{"formula": "rutile TiO2", "case": "(111) film at -1% biaxial strain, space group C2/m", "xc": "HSE06 on r2SCAN+rVV10 geometries", "remark": "not checked against measurements", "calculated band gap Eg [eV]": 3.42}
{"formula": "wurtzite Al0.83Sc0.17N with In on 12.5% of the cation sites", "case": "stress-free, one quasi-random Al34Sc8In6N48 cell", "xc": "r2SCAN+rVV10", "static dielectric tensor component ε11 = ε22 at constant strain (3 ∥ c)": 9.07, "static dielectric tensor component ε33 at fixed strain": 11.23}